DFT results

Formula & Symmetry & Method & Result \\
\hline
La3AsO3 & R-3 & r2SCAN shifted to the HSE06 gap & calculated onset energy in excess of the band gap Eg 0.27 eV; absorption threshold for vertical transitions at α = 10 μm⁻¹ 1.86 eV; α_direct at λ = 589 nm 0.89 per μm; maximum theoretical PV efficiency for a 0.5-micrometer-thick absorber (direct absorption only) 23.5 % \\
Cs(H3PO4)(H2PO4) & P21/c & r2SCAN & heat of formation -1.80 eV/atom \\